Pca2_1 Hf0.5Zr0.5O2 (001) slab in vacuum (2 cation layers), c-axis bulk polarization, alternating hafnium and zirconium planes, uncovered surfaces, face polarity assigned as cut / one-shot HSE06 on r²SCAN+rVV10 orbitals and geometries (remark: not checked against measurements; the film left that phase as it relaxed, and what it became depends on the search) / surface excess energy per unit area relative to the parent crystal, averaged over both sides 1.209 J m⁻² / E_rel (reference: bulk monoclinic P21/c) 1064.6 meV per cation
isolated slab with 4 metal-atom layers built from bulk P42/nmc ZrO2 in the (001) orientation, planes indexed using lattice constants 3.6, 3.6, 5.2 Å, after adsorption of 2 H2O on each face of the 26 Å² cell / PBEsol on r²SCAN+rVV10 geometries (remark: not checked against measurements; the film left that phase as it relaxed, and what it became depends on the search) / slab energy in excess of the bulk crystal and free H2O at 0 K, divided by the total area of both surfaces -0.279 J m⁻² / energy above the monoclinic bulk (space group P21/c), with H2O referenced to the free molecule at 0 K -33.8 meV per cation
isolated AlN(0001) slab of 2 cation planes built from the P6_3mc wurtzite phase, 2×2 cell, with 3 × (OH⁻ added on the positive face and H⁺ added on the negative face) per 33 Å² cell, faces named by its polarization as cut / r²SCAN+rVV10 (remark: not checked against measurements; the film left that phase as it relaxed, and what it became depends on the search; the phase may yet survive in DFT) / slab energy in excess of the bulk crystal and free H2O at 0 K, divided by the total area of both surfaces -0.164 J m⁻² / relative energy (bulk P63mc wurtzite plus free H2O at 0 K set to zero) -85.1 meV per cation
isolated slab with 6 metal-atom layers built from bulk P42/nmc HfO2 in the (110) orientation, planes indexed using lattice constants 3.6, 3.6, 5.2 Å, after adsorption of 2 NH3 on each face of the 26 Å² cell / PBEsol on r²SCAN+rVV10 geometries (remark: not checked against measurements; the film left that phase as it relaxed, and what it became depends on the search; the phase may yet survive in DFT) / slab energy in excess of the bulk crystal and free NH3 at 0 K, divided by the total area of both surfaces 0.241 J m⁻² / energy above the monoclinic bulk (space group P21/c), with NH3 referenced to the free molecule at 0 K 199.9 meV per cation